## 0.25 ML O(fcc)/Ir(111)-(2×2), Cl atom (in Cl2Si; bonded to Si) of reacted SiHCl3 (split into Cl2Si (on Ir and O), H (on O) and Cl (on Ir)), coverage 0.98 per nm²
r2SCAN ΔSCF on r2SCAN+rVV10 geometries results
remark: not checked against measurements; other products may be lower
Cl 2p3/2 binding energy shift relative to Cl bonded to Si in gas-phase SiHCl3 (work function of the adsorbate-free surface added): -1.97 eV
initial-state contribution to the Cl 2p3/2 core-level shift relative to Cl bonded to Si in gas-phase SiHCl3, with the work function of the adsorbate-free surface added: 0.15 eV
final-state effect on the Cl 2p3/2 core-electron binding energy shift from Cl bonded to Si in gaseous SiHCl3, with energy scales aligned by adding the adsorbate-free surface's work function: -2.12 eV